Task: estimate the r²SCAN result for the V$_{Pd}$ (q = 0) defect (site 2 of 5) in MnPd$_{12}$Sb$_3$ (P4/mmm) (32 atoms per supercell, pure elements as reference) (remark: doubtful: it includes the strain energy of another functional's geometry).
Answer: formation energy E$_f$ 0.8 eV

Q: What does HISS give for the Mg$_5$Y (101) surface (P4/mmm) (10.0 Å thick layer)?
A: The D(E) averaged from about 0.2 eV below to about 0.2 eV above E$_F$ is 0.575 states/eV per atom.

Q: What does PBEsol give for PbHgZnS$_3$ (C2)?
A: The average electron effective mass is 0.54 m_e.

Q: What does PET-MAD-S 1.6 (machine-learned potential) give for SrRhO$_6$At (P312)?
A: The elastic stiffness coefficient c$_{44}$ is 39.30 GPa, the VRH Poisson's ratio is 0.318, the longitudinal wave velocity of the polycrystalline aggregate is 4.836 km s⁻¹, the S-wave velocity of the polycrystalline material is 2.497 km s⁻¹ and the Debye temperature derived from elastic moduli is 337.9 K.